Q: What does HISS give for the hydrogen-nitrogen pair (H_i–N_O) in monoclinic HfO2 (on the O site with 3 Hf neighbours at a mean 2.08 Å, net spin 0 μB at charge +2 and 1 μB at charge +1) (remark: a lower electronic state was found; one charge is never the lowest (negative U); the host also self-traps holes; such values missed their lab check)?
A: The vertical photoionization energy (hole release from charge +2) is 6.41 eV.